| compound | space group | functional | calculated band gap [eV] |
|---|---|---|---|
| monoclinic BiY3S6 | P2_1/m | an optimally tuned hybrid with spin-orbit coupling | 2.3 |
| fresnoite-type V3Rb2O8 | - | HSE06 | 2.9 |